Compound; System; Functional; Remark; E_bind(H) referenced to H interstitial 5.1 Å deep in a-Al₂O₃, EF = EC of GaN, positive for binding [eV]
H-decorated V_O near the interface between Al₂O₃ and GaN(0001); 1.1 Å into the amorphous Al2O3 from interface 2, the N face, (000-1), of GaN against Al2O3; DFT (r2SCAN); "one site in one model; the defect moves or rebonds away from this site; a lower structure may be missing; the passivant doesn't stay bonded at the defect; includes a wider rearrangement of the stack; its depth differs with its charge; not checked against measurements"; -0.02